{"compound": "Si0.5Ge0.5(100) with Si–OH and Ge–H on every dimer, alternating sides along the dimer row", "system": "I atom (bonded to Si of the surface) of reacted SiH2I2 (split into H2ISi (on Ge) and I (on Si)), adsorbed at an areal density of 0.82/nm²", "method": "PBEsol ΔSCF on r²SCAN+rVV10 geometries", "remark": "not checked against measurements; one random arrangement of the alloy; other products may be lower", "core-level I 3d5/2 binding-energy shift (relative to I bonded to Si in gaseous SiH2I2) [eV]": -2.46}
{"compound": "W(110) (clean surface)", "system": "I atom (in I3Ti; bonded to Ti, and to W of the surface) of reacted TiI4 (split into I3Ti (on W) and I (on W)), adsorbed at an areal density of 0.88/nm²", "method": "RPBE ΔSCF on r²SCAN+rVV10 geometries", "remark": "not checked against measurements; other products may be lower", "core-level I 3d5/2 binding-energy shift (relative to I bonded to Ti in gaseous titanium tetraiodide, after adding the adsorbate-free surface's work function) [eV]": -1.56}